Within MS0, a (001) slab of MgSi2O5 in Cmcm (14.4 Å film) is found to have an electron affinity of 3.40 eV.
Within GAM, a (100) slab of BaCdBiF in P4/nmm (9.3 Å film) is found to have an electron affinity of 2.54 eV.
A freestanding sheet of ZrSn2SSe5 in Cm (1 layer) was studied in r2SCAN+D3(BJ), where its electron affinity equals 5.55 eV.
Within DFT (r2SCAN), a (100) slab of BiInSe3 in Pnma (9.8 Å film) is found to have an electron affinity of 5.16 eV.